titanium adatom on a free-standing trigonal-prismatic (2H) WSe2 monolayer by r2SCAN+rVV10 (remark: the same atoms are lower as another defect; such values missed their lab check) => (1+/0) defect level above the top of the valence band 1.00 eV, (1+/0) defect level below the bottom of the conduction band 0.70 eV, defect level ε(+1/0) with respect to the vacuum level -4.35 eV, (0/1-) defect level above the top of the valence band 1.99 eV, (0/1-) defect level below the bottom of the conduction band -0.28 eV, defect level ε(0/-1) with respect to the vacuum level -3.36 eV
C_B–H_ad complex in free-standing monolayer h-BN by rev-vdW-DF2 (remark: the same atoms are lower as another defect; one charge is never the lowest in HSE06 (negative U); such values missed their lab check) => (2+/1+) defect level above the top of the valence band -1.21 eV, defect level ε(+2/+1) with respect to the vacuum level -7.19 eV